compound & space group & system & theory & remark & result \\
\hline
tetragonal Cu3 Ta1 Ti4 & #123 & - & PBEsol & - & cell volume per atom 14.6 A^3/atom \\
hexagonal Au1 Nd2 Si2 Zn1 & #187 & - & WC & - & net spin moment 1.20 Bohr magnetons per atom \\
monoclinic ZnCrO$_{4}$ (zinc chromate(VI)) & #13 & - & r²SCAN & - & harmonic average of the effective mass of holes over crystal directions 1.224 m₀ \\
orthorhombic Cd1 Pb3 S1 Te3 & #38 & - & PBEsol0 & - & theoretical smallest valence-to-conduction band gap at the same k-point 1.672 eV \\
monoclinic Al1 In2 P2 Se2 & #12 & - & HSE03 & - & theoretical energy gap 0.00 eV \\
tetragonal In5 Mg2 O2 Y1 & #139 & - & PBEsol & doubtful: the cell and its end members may not have kept one structure & E$_{mix}$ (ref. MgY$_{3}$O and MgIn$_{3}$O, both Pm$\bar{3}$m) -136.3 meV/atom \\
rhombohedral MnSnO$_{3}$ (manganese metastannate) & #148 & lattice parameters set to MgSnO$_{3}$ values & HSE06 & - & wavenumber of the lowest-lying optical phonon at the Brillouin zone centre (negative if imaginary) 150.9 cm⁻¹ \\
tetragonal Ga1 N3 Sc2 & #139 & ε$_{biax}$ = -1% in the (001) plane & HSE06 & - & cell length a 3.108 Å; c-axis lattice parameter 13.26 Å; D$_{calc}$ 5.227 g/cc; mean nearest-neighbour distance 2.162 Å; smallest first-neighbour distance of scandium 2.158 Å; first-shell Sc bond distance (max.) 2.308 Å \\
triclinic As1 Cl3 F1 Rb1 & #1 & - & SevenNet-l3i5 (machine-learned potential) & doubtful: it relaxed to a cell whose proportions differ from the given one's by over 8% & cell volume per atom 31.5 A^3/atom \\
orthorhombic Ga1 N1 O1 Zn1 & #29 & - & BLYP & - & theoretical smallest valence-to-conduction band gap at the same k-point 1.548 eV \\
tetragonal As1 B4 Bi3 & #121 & - & r²SCAN & - & D$_{calc}$ 8.286 g/cc; mean nearest-neighbour distance 2.201 Å; cell length a 5.311 Å; c-axis lattice parameter 10.59 Å; mean interatomic distance between boron and its 4 nearest neighbouring atoms 2.303 Å \\
LaZnSi & P-6m2 & +3% biaxial strain in the (0001) plane, other dimensions held & r²SCAN & - & average DOS within approximately ±0.2 eV of the Fermi level 0.620 states/eV per atom; mean Fermi velocity ⟨v$_{F}$⟩ 3.663 10⁵ m/s; E$_{strain}$ 25.81 meV/atom; mean in-plane stress (negative in compression) 5.701 GPa \\